DFT (r2SCAN) gives Si at the Σ3 (111)[1-10] symmetric tilt grain boundary (coherent twin) in fcc Ir (substituting for Ir, 5.21 solute atoms per nm²) a shortest Si–Ir interatomic distance of 2.64 Å, a Si solute Bader net charge of 1.01 e and an expansion normal to the boundary relative to the clean boundary of -0.07 Å.